Simulation summary

Calculations on YPdAs (F-43m) with DFT-PBEsol yield a bulk modulus of 106 GPa. Calculations on CuScY (I4mm, No. 107) with DFT-PBEsol yield a bulk modulus of 65 GPa.